amorphous InGaZnO$_4$ with a surface OH density of 6.9 nm⁻², band of the O-H stretch of weakly hydrogen-bonded OH bonded to two Zn (the lower in wavenumber of 2 such; one mode per cell) at the reacting site before the step O-MoO2Cl* + H2O → O-MoO2(OH)* + HCl (earlier: MoO2Cl2 binds at O-H and loses Cl as HCl), 1.2 nm² per periodic cell
functional: r2SCAN+rVV10
remark: one small patch, and a learned potential made the glass
d$_{avg}$ of the bonds involved in the stretching mode: 0.969 Å
bond-projected interatomic force constant in Cartesian coordinates: 46.7 eV/Å²
H···O H-bond distance: 2.25 Å

low-cristobalite SiO$_2$(101) (single-silanol coverage: 4.9 nm⁻²), band of the O-H stretch of hydrogen-bonded OH bonded to Si (one mode per cell) at the reacting site before the step O-HfCl3* + H2S → O-HfCl2(SH)* + HCl (earlier: HfCl4 binds at O-H and loses Cl as HCl), 1.6 nm² per periodic cell
functional: GGA-PBEsol
d$_{avg}$ of the bonds involved in the stretching mode: 0.985 Å

bare α-Al2O3(0001), band of the C-H stretch of CH3 bonded to Si (the higher in wavenumber of 2 such; one mode per cell) at the reacting site after the step SiMe3Cl → SiMe3* + Cl*, 1.4 nm² cell
functional: r2SCAN+rVV10
remark: other bonds also changed, which the equation doesn't show; the product may have lower forms
d$_{avg}$ of the bonds involved in the stretching mode: 1.098 Å
bond-projected interatomic force constant in Cartesian coordinates: 29.6 eV/Å²

pristine Ru(0001), band of the symmetric Ru-O stretch of O bonded to C and three Ru (mixed with the motion of the slab's own bonds; skeletal bend at Ru bonded to O and 9 Ru; one mode per cell) at the reacting site before the step OMe* → O* + CH3* (earlier: OMe is adsorbed alone), 1.0 nm² per periodic cell
functional: r2SCAN+rVV10
d$_{avg}$ of the bonds involved in the stretching mode: 2.148 Å
bond-projected interatomic force constant in Cartesian coordinates: 5.2 eV/Å²
relative contribution of the named vibration to the band: 59 %

amorphous HfO2 with 6.7 OH per nm², band of the O-H stretch of hydrogen-bonded OH bonded to two Hf (the higher in wavenumber of 2 such; one mode per cell) at the reacting site after the step O-H* + MoO2Cl2 → O-MoO2Cl* + HCl, 1.2 nm² cell
functional: rev-vdW-DF2
remark: one small patch, and a learned potential made the glass; the product may have lower forms
d$_{avg}$ of the bonds involved in the stretching mode: 0.985 Å

Ge(100)-(2×1) surface made up of H–Ge–Ge–OH dimers with all OH groups on one side of the row, band of the antisymmetric N-C stretch of CH3 bonded to N (3 modes per cell) at the reacting site after the step O-H* + Hf(NMe2)4 → O-Hf(NMe2)3* + HNMe2, 1.3 nm² per periodic cell
functional: rev-vdW-DF2
remark: the product may have lower forms
d$_{avg}$ of the bonds involved in the stretching mode: 1.456 Å

pristine Al(111), band of the Ru-C stretch of CH2 bonded to C and Ru (mixed with the skeletal bend at C bonded to three C and Ru; the lower in wavenumber of 2 such; one mode per cell) at the reacting site after the step Ru(dmbd)(CO)3 → Ru(dmbd)(CO)2* + CO* (dmbd = 2,3-dimethylbutadiene), 1.1 nm² per periodic cell
functional: r2SCAN+rVV10
remark: the product may have lower forms
d$_{avg}$ of the bonds involved in the stretching mode: 2.268 Å
bond-projected interatomic force constant in Cartesian coordinates: 2.1 eV/Å²
relative contribution of the named vibration to the band: 28 %

Si(100)-(2×1) surface made up of H–Si–Si–OH dimers with all OH groups on one side of the row, band of the Si-O stretch of OH bonded to Si (one mode per cell) at the reacting site after the step O-H* + O-MoO2Cl* → (O)2MoO2* + HCl (earlier: MoO2Cl2 binds at O-H and loses Cl as HCl), 1.2 nm² per periodic cell
functional: r2SCAN+rVV10
remark: the product may have lower forms
d$_{avg}$ of the bonds involved in the stretching mode: 1.670 Å
bond-projected interatomic force constant in Cartesian coordinates: 23.0 eV/Å²
relative contribution of the named vibration to the band: 75 %

β-Si$_3$N$_4$(0001) with 6.0 NH$_2$/nm² and 6.0 NH/nm², band of the antisymmetric Si-N stretch of NH bonded to two Si (one mode per cell) at the reacting site after the step N-H* + HfBr4 → N-HfBr3* + HBr, 1.5 nm² per periodic cell
functional: rev-vdW-DF2
remark: the product may have lower forms
d$_{avg}$ of the bonds involved in the stretching mode: 1.713 Å

InAs(110) (bare), band of the As-Si stretch of Si bonded to As and three C (one mode per cell) at the reacting site after the step SiMe3(NMe2) → SiMe3* + NMe2*, 1.6 nm² per periodic cell
functional: GGA-PBEsol
remark: the product may have lower forms
d$_{avg}$ of the bonds involved in the stretching mode: 2.377 Å

hydroxylated hexagonal La2O3(0001), with 10.0 OH per nm², band of the O-H stretch of weakly hydrogen-bonded OH bonded to Hf and two La (one mode per cell) at the reacting site after the step O-H* + O-HfCl3* → (O)2HfCl2* + HCl (earlier: HfCl4 binds at O-H and loses Cl as HCl), 1.2 nm² cell
functional: rev-vdW-DF2
remark: one of several forms of this termination; the product may have lower forms
d$_{avg}$ of the bonds involved in the stretching mode: 0.980 Å

otherwise clean Si0.75Ge0.25(001)-2×1, band of the Si-H stretch of SiH bonded to three Si (one mode per cell) at the reacting site before the step Cl* + H* → HCl(g) (at the two atoms of one dimer (Si-Cl and Si-H)), 2.4 nm² cell
functional: r2SCAN+rVV10
d$_{avg}$ of the bonds involved in the stretching mode: 1.490 Å
bond-projected interatomic force constant in Cartesian coordinates: 16.4 eV/Å²

pristine Rh(111), band of the C-H stretch of CH3 bonded to N (the higher in wavenumber of 2 such; 2 modes per cell) at the reacting site after the step SiMe3(NMe2) → SiMe3* + NMe2*, 1.0 nm² per periodic cell
functional: rev-vdW-DF2
remark: the product may have lower forms
d$_{avg}$ of the bonds involved in the stretching mode: 1.107 Å

2×1 reconstruction of clean Si$_{0.25}$Ge$_{0.75}$(001), band of the symmetric As-H stretch of AsH2 bonded to Si (one mode per cell) at the reacting site after the step AsH3(g) → AsH2* + H* (at the two atoms of one dimer (bare Si and bare Si)), 2.5 nm² per periodic cell
functional: r2SCAN+rVV10
remark: the product may have lower forms
d$_{avg}$ of the bonds involved in the stretching mode: 1.525 Å
bond-projected interatomic force constant in Cartesian coordinates: 16.4 eV/Å²

bare Mo(110), band of the symmetric Si-C stretch of CH3 bonded to Mo and Si (one mode per cell) at the reacting site before the step F* + SiMe3* → SiMe3F (earlier: SiMe3F dissociates at its bond to F), 1.1 nm² cell
functional: GGA-PBEsol
d$_{avg}$ of the bonds involved in the stretching mode: 1.921 Å

(110) face of zinc-blende ZnS covered with one H$_2$S per outermost zinc atom, with one in three molecules dissociated into SH and H, band of the antisymmetric Hf-Cl stretch of Cl bonded to Hf (one mode per cell) at the reacting site after the step S-H* + HfCl4 → S-HfCl3* + HCl, 1.2 nm² per periodic cell
functional: r2SCAN+rVV10
remark: the product may have lower forms
d$_{avg}$ of the bonds involved in the stretching mode: 2.349 Å
bond-projected interatomic force constant in Cartesian coordinates: 11.4 eV/Å²